First-principles data

PdTa2S4TeSe in Cm by PBE+D3(BJ) => density 7.303 g/cc, ⟨d_NN⟩ 2.465 Å, a 12.13 Å, cell parameter along the b axis 3.270 Å, length of lattice vector c 10.22 Å, conventional-cell β 115.8 degrees
orthorhombic MgSiN2 in Pna21, (010) surface, 16.2 Å film by PW91 (remark: doubtful: it includes the strain energy of another functional's geometry) => surface energy per unit area 1.93 J m-2
Hf2TiVO8 in Cm, N_O (next to 1 Hf, 1 Ti and 1 V), 6.25% N by PBEsol => a 12.63 Å, cell parameter along the b axis 3.875 Å, length of lattice vector c 6.613 Å, mean dopant–neighbour distance over the 3 closest atoms 1.937 Å, ΔV_atom/V_atom 0.311 %
tetragonal NaTaO3 in P4/mbm by MACE-MPA-0+D3(BJ) (machine-learned potential) => stiffness matrix element C44 84.13 GPa
3C-GaP by PBE0@PBE => calculated energy band gap 2.86 eV; vs expt.: band gap = 2.26 eV (cubic, 300 K)
ordered Sc0.5In0.5N in Pmmn, (010) surface, 4.6 Å film by PBE => ionization energy 4.13 eV
GeSiN2O in Cc, (010) surface, 11.2 Å film by HSE06@PBE => calculated minimum direct band gap 3.903 eV
NbMoN2 in P63/mmc, (11-20) surface, 5.8 Å film by PBE => surface energy per unit area 2.46 J m-2
Na4Li2CdBr8 in I4/mmm by PBE+D3(BJ) => electron effective mass m* 0.39 mₑ
A15 Zr3Sn in Pm-3n, Ge_Sn, 1 in 8 by PBEsol => D(E) averaged from about 0.4 eV below to about 0.4 eV above E_F 1.261 states/eV per atom
SiH in P-3m1, ultrathin sheet, 2 layers by r2SCAN+D3(BJ) => EA 2.91 eV
La3Si2 in P4/mbm, In substituting for Si, 1 in 12 by r2SCAN => substitution energy E_sub 0.59 eV
NaO2, slab model of the (010) surface, about 8 Å thick, with C for the outermost O by r2SCAN => D(E) averaged from about 0.2 eV below to about 0.2 eV above E_F 0.264 states/eV per atom
MgCd2SeTe2 in P3m1, (11-20) surface, 6.8 Å film by WC => ionization energy 5.52 eV
ordered Hg0.8Zn0.2Se in R3m, (11-20) surface, 6.4 Å film by PET-OMat-S (machine-learned potential) => surface energy per unit area 0.16 J m-2
ordered AlP0.5As0.5 in Pmn21, (110) surface, 13.6 Å film by PBEsol => ionization energy 5.50 eV
ordered Sn0.2Ge0.8Se0.2Te0.8 in Cm by r2SCAN+rVV10 => a 7.239 Å, cell parameter along the b axis 4.180 Å, length of lattice vector c 18.24 Å
MgMn6Ga3As3 in P-6m2 by PBE => D(E) averaged from about 0.4 eV below to about 0.4 eV above E_F 0.584 states/eV per atom, spin polarization ratio near the Fermi energy -15.36 %, largest single-site spin moment (m_max) 2.221 μB
chalcopyrite CuGaSe2 in I-42d, (110) surface, 4.0 Å film by PBEsol => ionization energy 5.61 eV
CdZn2Se3 in Imm2 by PBE0@PBE => calculated minimum direct band gap 2.404 eV
CuAl4 in Immm, (110) surface, 9.0 Å film by rSCAN => work function φ 4.02 eV
Ga4AlAs5 in I-4 by PBEsol => minimum optical phonon frequency ω_min at the Γ point (imaginary modes negative) 85.58 1/cm
FeRh2Ni in P-6m2, (11-20) surface, 6.5 Å film by PET-OMat-S (machine-learned potential) => surface energy per unit area 2.24 J m-2
In6N5As in R3 by GFN1-xTB (tight binding) => G_Hill 22.39 GPa, polycrystalline Young's modulus (Hill) 60.49 GPa, stiffness matrix element C11 101.3 GPa, stiffness matrix element C12 53.89 GPa, stiffness matrix element C13 47.75 GPa, stiffness matrix element C33 106.0 GPa